First-principles data

crystal; system; method; remark; result
a-GaZnO (Ga:Zn = 1:2); "O atom (neighbours Ga at 1.91 Å (which has 3 O), Zn at 1.94 Å (4 O), Zn at 2.00 Å (4 O), Zn at 2.00 Å (3 O); 2.5 Å from the defect) at an O vacancy holding one H (charge +1; as H on metal; the missing O was bonded to 1 Ga and 3 Zn; nearest metals Ga at 1.7 Å, Zn at 2.2 Å, Zn at 2.3 Å, Zn at 2.6 Å and Zn at 3.4 Å)"; HSE06 on r²SCAN geometries; "such values missed their lab check; a learned potential made the glass"; "¹⁷O quadrupolar coupling constant C_Q -2.60 MHz; asymmetry ηQ of the quadrupole coupling tensor 0.57"
a-GaZnO (Ga:Zn = 5:1); "O atom (bonded to 2 Ga and 1 Zn; 3.12 Å from the defect) at interstitial H (charge -1; as a hydroxyl; nearest metals Ga at 2.4 Å, Ga at 2.5 Å, Ga at 2.6 Å, Ga at 2.6 Å and Ga at 2.9 Å)"; LAK on r²SCAN geometries; "such values missed their lab check; a learned potential made the glass; metals trap two of the electrons; includes a lasting rearrangement of the glass"; ¹⁷O quadrupolar coupling constant C_Q 5.04 MHz